Computed values

optB88-vdW//r2SCAN+rVV10 run on a-HfO2 (6.7 OH/nm²), reaction O-H* + Hf(NO3)4 → O-Hf(NO3)3* + HNO3 at a full inhibitor layer of acetic acid (bound by AcOH + OH* → C2H3O2* + H2O; 6.7 per nm²), less one molecule per cell,, slab cell with a surface area of 1.19 nm² (remark: not checked against measurements; a surface atom is drawn up, over an unknown barrier; from a constrained structure, not a true saddle; one patch of a glass that a learned potential made) finished: transition-state energy relative to the separated reactants = -0.58 eV, Ea from the adsorbed state = 1.05 eV, change in transition-state energy on inhibition, inhibited minus uninhibited, most favourable site on each surface = 0.94 eV
r2SCAN+rVV10 run on a-SiO2 (4.1 OH/nm²), bis(1-dimethylamino-2-propoxo)copper adsorbed on a full inhibitor layer of (dimethylamino)trimethylsilane (bound by SiMe3(NMe2) + H* → SiC3H9* + C2H7N; 2.8 per nm²), slab cell with a surface area of 1.45 nm² (remark: crowded by its periodic images; one patch of a glass that a learned potential made; the slab has a lower form) finished: min. d(H···H) between adsorbate and inhibitor = 2.24 Å, Cu height of the precursor above the pristine layer's top heavy atom = 2.0 Å, Bader charge of the adsorbate = 0.02 e
optB88-vdW//r2SCAN+rVV10 run on bare TiN(100), reaction MoCl5 → MoCl4* + Cl* at a full inhibitor layer of 1-octanethiol (bound by OctSH → C8H17S* + ½ H2; 5.6 per nm²), less one molecule per cell,, 1.78 nm² cell (remark: not checked against measurements; other bonds change too; the inhibitors move aside, over an unknown barrier; the reference layer relaxed to a lower form) finished: E(adsorbed products) − E(separated reactants) = -1.49 eV
rev-vdW-DF2//r2SCAN+rVV10 run on clean tungsten (110) surface, reaction [C6H5O]* + Hf(NMe2)4 → NMe2* + [C6H5O]Hf(NMe2)3* (Hf(NMe2)4 = tetrakis(dimethylamido)hafnium) at a full inhibitor layer of phenol (bound by phenol → C6H5O* + ½ H2; 2.7 per nm²), slab cell with a surface area of 1.48 nm² (remark: not checked against measurements; an unconfirmed saddle) finished: transition-state energy relative to the separated reactants = 0.58 eV, Ea from the adsorbed state = 1.44 eV
rev-vdW-DF2//r2SCAN+rVV10 run on bare Ru(0001), reaction [C4H9S]* + Al(iBu)3 → iBu* + [C4H9S]Al(iBu)2 (Al(iBu)3 = triisobutylaluminium) at a full inhibitor layer of butanethiol (bound by BuSH → C4H9S* + ½ H2; 5.7 per nm²), less one molecule per cell,, 1.57 nm² cell (remark: not checked against measurements; a higher saddle may lie on the way; an inhibitor lifts off the surface, over an unknown barrier; an unconfirmed saddle) finished: transition-state energy relative to the separated reactants = 1.60 eV, Ea from the adsorbed state = 2.30 eV